{"formula": "In₂PBi", "sg": "P3m1", "xc": "DFT (LDA)", "V/N [A^3/atom]": 30.4}